Computed values

Formula	Symmetry	Method	Result
MnAl2Te4	I-42m	r2SCAN+rVV10	mean Mn Bader volume 17.1 Å^3; mean Al Bader volume 8.7 Å^3; mean Te Bader volume 46.0 Å^3
Na2Ba2UO2S4	P-1	r²SCAN	mean Na Bader volume 9.6 Å^3; mean Ba Bader volume 26.4 Å^3; mean U Bader volume 16.1 Å^3; mean O Bader volume 15.3 Å^3; mean S Bader volume 34.7 Å^3
KGa2Cl7	Pna21	r2SCAN+rVV10	mean K Bader volume 22.1 Å^3; mean Ga Bader volume 10.7 Å^3; mean Cl Bader volume 32.2 Å^3
Cu5Au6Sb	P2/m	r²SCAN	mean Cu Bader volume 11.4 Å^3; mean Au Bader volume 18.8 Å^3; mean Sb Bader volume 18.7 Å^3
ScZrCSe	P-6m2	r²SCAN	mean Sc Bader volume 10.1 Å^3; mean Zr Bader volume 13.1 Å^3; mean C Bader volume 17.2 Å^3; mean Se Bader volume 25.3 Å^3
TlAgTeCl6	P312	r2SCAN+rVV10	mean Tl Bader volume 32.4 Å^3; mean Ag Bader volume 19.7 Å^3; mean Te Bader volume 17.4 Å^3; mean Cl Bader volume 32.5 Å^3
La2MgCo9	R3m	r²SCAN	mean La Bader volume 19.7 Å^3; mean Mg Bader volume 6.3 Å^3; mean Co Bader volume 14.9 Å^3
Ca2RhPd	P4/mmm	r²SCAN	mean Ca Bader volume 12.9 Å^3; mean Rh Bader volume 28.3 Å^3; mean Pd Bader volume 27.4 Å^3
KAgYBr5	C2/c	r2SCAN+rVV10	mean K Bader volume 23.1 Å^3; mean Ag Bader volume 24.7 Å^3; mean Y Bader volume 14.8 Å^3; mean Br Bader volume 40.1 Å^3
Ti3VZn2	Cmmm	r²SCAN	mean Ti Bader volume 12.5 Å^3; mean V Bader volume 17.5 Å^3; mean Zn Bader volume 19.2 Å^3
Mg2VBr6	C2/m	r2SCAN+U+rVV10	mean Mg Bader volume 5.8 Å^3; mean V Bader volume 12.2 Å^3; mean Br Bader volume 35.3 Å^3
Zr5CrSb2	I4/mcm	r²SCAN	mean Zr Bader volume 18.0 Å^3; mean Cr Bader volume 21.4 Å^3; mean Sb Bader volume 30.9 Å^3